Calculated properties

DFT (r2SCAN) run on MgNb4Rh5 (P4/mmm) finished: mean Bader effective charge QB of Mg = 1.57 e, mean Bader effective charge QB of Nb = 1.09 e, mean Bader effective charge QB of Rh = -1.18 e
r²SCAN+rVV10 run on C20H20F4N8O10 (P-1, no. 2) finished: mean Bader effective charge QB of C = 1.00 e, mean Bader effective charge QB of H = 0.28 e, mean Bader effective charge QB of O = -1.22 e, mean Bader effective charge QB of N = -1.34 e, mean Bader effective charge QB of F = -0.68 e
DFT (r2SCAN) run on chalcopyrite As2BeGe finished: mean Bader effective charge QB of Be = 1.57 e, mean Bader effective charge QB of Ge = 0.51 e, mean Bader effective charge QB of As = -1.04 e
DFT (r2SCAN) run on Ga3K (I-4m2, no. 119) finished: mean Bader effective charge QB of K = 0.76 e, mean Bader effective charge QB of Ga = -0.25 e
DFT (r2SCAN) run on CoHf3In (P21/m, no. 11) finished: mean Bader effective charge QB of Hf = 0.91 e, mean Bader effective charge QB of Co = -1.81 e, mean Bader effective charge QB of In = -0.91 e
DFT (r2SCAN) run on AuNi2Sn (Pmmn, no. 59) finished: mean Bader effective charge QB of Ni = 0.01 e, mean Bader effective charge QB of Au = -0.62 e, mean Bader effective charge QB of Sn = 0.61 e
DFT (r2SCAN) run on O8RbRhSe2 (R-3, no. 148) finished: mean Bader effective charge QB of Rb = 0.91 e, mean Bader effective charge QB of Rh = 1.55 e, mean Bader effective charge QB of Se = 2.91 e, mean Bader effective charge QB of O = -1.03 e
r²SCAN+U+rVV10 run on CuMn3O8 (R-3m, no. 166) finished: mean Bader effective charge QB of Cu = 1.44 e, mean Bader effective charge QB of Mn = 2.00 e, mean Bader effective charge QB of O = -0.93 e
DFT (r2SCAN) run on CoZn (P4/nmm, no. 129) finished: mean Bader effective charge QB of Co = -0.05 e, mean Bader effective charge QB of Zn = 0.05 e
r²SCAN+rVV10 run on gallium(III) selenide (C2/m, no. 12) finished: mean Bader effective charge QB of Ga = 1.08 e, mean Bader effective charge QB of Se = -0.72 e
DFT (r2SCAN) run on Ca2Y2Pd3 (R-3m) finished: mean Bader effective charge QB of Ca = 1.27 e, mean Bader effective charge QB of Y = 1.58 e, mean Bader effective charge QB of Pd = -1.90 e
r²SCAN+rVV10 run on palladium disulfide (C2/m, no. 12) finished: mean Bader effective charge QB of Pd = 0.40 e, mean Bader effective charge QB of S = -0.20 e
DFT (r2SCAN) run on TiFe22B6 (Fm-3m) finished: mean Bader effective charge QB of Ti = 1.35 e, mean Bader effective charge QB of Fe = 0.20 e, mean Bader effective charge QB of B = -0.94 e
DFT (r2SCAN) run on CoLiN (Pnma, no. 62) finished: mean Bader effective charge QB of Li = 0.87 e, mean Bader effective charge QB of Co = 0.61 e, mean Bader effective charge QB of N = -1.48 e
r²SCAN+U+rVV10 run on MnGeI4 (C2/m) finished: mean Bader effective charge QB of Mn = 1.21 e, mean Bader effective charge QB of Ge = 0.75 e, mean Bader effective charge QB of I = -0.49 e
DFT (r2SCAN) run on Pd3Cu13 (Amm2) finished: mean Bader effective charge QB of Pd = -0.37 e, mean Bader effective charge QB of Cu = 0.09 e